Calculated properties

At the ωB97M-V//ωB97X-D3(BJ) level, dissociative electron attachment to gas-phase Si(CF3)F producing SiF⁻ and CF3 (remark: not checked against measurements) shows a 0 K thermochemical threshold energy of 2.38 eV.
According to DD-RSH-CAM, interstitial B in zinc-blende InP in F-43m has a distance between B and its nearest neighbor P in the +3 charge state of 1.94 Å, a distance between B and its nearest neighbor P in the +1 charge state of 1.73 Å and a distance between B and its nearest neighbor P in the 0 charge state of 1.78 Å.
According to TASK, oxygen-vacancy–nitrogen complex near the interface of an amorphous HfO2 film on amorphous InGa3Zn2O8 (0.7 Å into the amorphous InGa3Zn2O8 from interface 1) (remark: one site in one model; a metastable level in HSE06; the same calculation in HSE06 missed its lab check) has a (0/-1) charge transition level above the VBM of amorphous InGa3Zn2O8 of 1.60 eV.
According to RPBE on r²SCAN geometries, Ag-for-Cu substitution in amorphous Cu50Ta50 (mean over sites) (remark: not checked against measurements; a learned potential made the glass; only 2 sites gave a value) has a substitution energy relative to bulk Ag and bulk Cu of 0.89 eV.
According to harmonic transition-state theory on r²SCAN+rVV10//rev-vdW-DF2, the reaction Ru(EtCp)2* + O* → Ru(cyclo[C(CHCH3)CHCHCHCH])(EtCp)* + OH* on Ru(0001) precovered with 5.0 O per nm² (1.59 nm² cell) (remark: the same calculation in rev-vdW-DF2 missed its lab check on clean surfaces' barriers; no saddle, and the path may rise further; may be too fast, as any rise to the separated fragments isn't counted) has a log10 of the forward rate constant in site⁻¹ s⁻¹ at 200 °C and unit coverages of -1.8, a log10 of the forward rate constant in site⁻¹ s⁻¹ at 300 °C and unit coverages of 0.8 and a log10 of the forward rate constant in site⁻¹ s⁻¹ at 400 °C and unit coverages of 2.6.
At the PBEsol + Boltzmann transport with a constant mean free path level, filled β-Mn-type Mo3Re2C (r2SCAN structure) (remark: the same calculation in r2SCAN missed its lab check) shows a weak-field ordinary Hall coefficient at 295 K of -1.69 ×10⁻¹⁰ m³/C.
At the RPBE//r²SCAN+rVV10 level, HCOOH adsorbed on TiN(100) (clean surface) (1.16 nm² cell) (remark: not checked against measurements) shows a non-dissociative adsorption energy (negative if bound) of -0.36 eV.
At the DFT-r2SCAN level, a Zn atom (bonded to 4 O; 2.95 Å from the defect) at an O vacancy holding one H (charge +1; as H on metal; the missing O was bonded to 1 In, 1 Ga and 2 Zn; nearest metals Ga at 1.7 Å, Zn at 2.1 Å, Zn at 2.3 Å, In at 2.8 Å and Ga at 3.5 Å) in amorphous In-Ga-Zn oxide (In:Ga:Zn = 1:3:2) (remark: not checked against measurements; a learned potential made the glass; without the cell's charged background, about 0.2 eV higher per unit of positive charge; with the core hole its sign may differ) shows an initial-state Zn 1s core-level shift (CLS) from the mean Zn binding energy in the defect-free film of 0.00 eV and a Zn 1s binding energy shift in the initial-state approximation, relative to the same atom without the defect of 0.00 eV.
At the ωB97M-V//ωB97X-D3(BJ) level, the gas-phase dissociation Ge(OMe)2⁻ → Ge(OMe)⁻ + OCH3 (remark: not checked against measurements) shows a dissociation energy D_0 of 3.50 eV.
According to spin-polarized r²SCAN+rVV10 on geometries relaxed without spin, an orthorhombic (Pca2_1) Hf0.5Zr0.5O2(001) ferroelectric capacitor with Ti-terminated TiN(111) electrodes at zero bias (8 cation planes thick, ordered alloy, rock-salt TiN strained to fit the film, abrupt single-domain model, polarization counted from cubic fluorite, with 1 O added for each outermost cation at its top interface, at the bottom electrode) (remark: the same calculation in r2SCAN+rVV10 missed its lab check; a band edge is near the Fermi level in r2SCAN+rVV10, so carriers may spill into the film; includes any change in the interface's bonding) has an n-type Schottky barrier for P away from the electrode relative to P toward it of 0.36 eV.
According to ωB97M-V//ωB97X-D3(BJ), the gas-phase dissociation n-C3F7I⁻ → C2F5 + CF2I⁻ (parent molecule: heptafluoro-1-iodopropane) (remark: not checked against measurements) has a dissociation energy D_0 of 2.64 eV.
According to r²SCAN + dilute-defect thermodynamics with r²SCAN vibrations, the point defect V_Si in cubic Ni3Si in Pm-3m, #221 (remark: this method missed its lab check on diffusion in compounds; uses lower magnetic states in which it wasn't relaxed) has a lg c_d at thermal equilibrium, 400 °C, stoichiometric material, c_d per lattice site of -15.1, a log10 of the equilibrium defect concentration per lattice site at 400 °C with 0.2 at.% excess Ni of -11.8 and a log10 of the equilibrium defect concentration per lattice site at 400 °C with 0.2 at.% excess Si of -18.3.